First-principles data

formula	symmetry	case	method	remark	result
amorphous In-Ga-Zn oxide (In:Ga:Zn = 2:1:3)	-	Zn atom (bonded to 4 O; 3.86 Å from the defect) at an O vacancy (charge +2; the missing O was bonded to 2 In and 2 Zn; nearest metals Zn at 1.8 Å, In at 2.6 Å, Zn at 2.6 Å, In at 2.7 Å and In at 3.4 Å)	DFT (r2SCAN)	such values missed their lab check; a learned potential made the glass; includes a lasting rearrangement of the glass	⁶⁷Zn C_Q 23.1 MHz; EFG asymmetry parameter η 0.28
polar orthorhombic hafnium(IV) oxide	Pca2₁	complex formed by F incorporated on the O sublattice and Si incorporated on the Hf sublattice, charge +1, at a 3-fold site of O, C1 symmetry, local vibrational mode: the 2nd highest of 3, mainly a stretch of O-Si	PBEsol at r2SCAN's lattice	its lab check passed, but had no case like this	harmonic vibrational wavenumber 896 cm⁻¹
an extra Li atom in amorphous W2C	-	relaxed from the largest voids, mean over sites	RPBE on r2SCAN geometries	not checked against measurements; a learned potential made the glass; the glass settled further at some sites	heat of solution relative to bulk Li -0.02 eV
oxygen interstitial defect in a-In-Zn-O, In/Zn = 2/1	-	at a site where it rests at charge 0 as a peroxide ion, with O bonded to In at 2.16 Å, In at 2.36 Å, In at 2.43 Å, In at 2.57 Å, and O bonded to In at 2.20 Å, In at 2.31 Å	HSE06 (relaxed in HSE06)	a learned potential made the glass; not checked against measurements, and a related check on crystals missed; one site in one model; includes a lasting rearrangement of the glass	(0/2−) transition level above the valence band 1.37 eV
amorphous Ga₂O₃	-	O atom (bonded to 3 Ga; 3.76 Å from the defect) (the higher in shift of 2 such) at interstitial H (charge +1; as a hydroxyl; nearest metals Ga at 2.4 Å, Ga at 2.4 Å, Ga at 2.6 Å, Ga at 2.7 Å and Ga at 3.4 Å)	DFT (r2SCAN)	not checked against measurements; a learned potential made the glass; without the cell's charged background, about 0.2 eV higher per unit of positive charge; with the core hole its sign may differ	initial-state O 1s core-level binding energy shift relative to the O average in the defect-free film -0.10 eV; ΔEB(O 1s, initial state) with respect to the same site in the defect-free cell 0.08 eV
TiN(100) (clean surface)	-	surface Ti atom (bonded to 5 N, and to Co and C of the adsorbate; 0.3 Å above the adsorbate-free surface's top heavy atom) beside the adsorbed product of the step CoCp(CO)2 → Co(C5H5)(CO)* + CO*, coverage 0.86 per nm²	PBEsol ΔSCF on r2SCAN+rVV10 geometries	its lab check passed, but had no case like this; the product may have lower forms	Ti 2p3/2 core-level shift with respect to the substrate line 0.29 eV
zinc-blende aluminium antimonide	-	C incorporated on the Al sublattice, charge +1	r2SCAN + T-matrix	not checked against measurements; the defect's scattering is probably a little low; a charged defect's resonance can depend on the cell's size	lowest resonance frequency of phonon scattering from scattering phase shifts, sharp and broad resonances alike 3.1 THz
hydroxylated (101) face of α-cristobalite (SiO₂) bearing 4.9 Q³ silanols per nm²	-	etch step (*O)3Si(NH2) + HCl(g) → (*O)2SiCl(NH2) + *OH (HCl breaking the Si-O back bond), 1.63 nm² cell	transition-state theory on r2SCAN+rVV10	this method missed its lab check on barriers; a higher saddle may lie on the way; a proton is already shared or passed in the adsorbed state	log10 k (k in s⁻¹, reaction from the adsorbed state, 25 °C) -20.1; log10 k (k in s⁻¹, reaction from the adsorbed state, 250 °C) -6.0; log10 k (k in s⁻¹, reaction from the adsorbed state, 600 °C) 1.6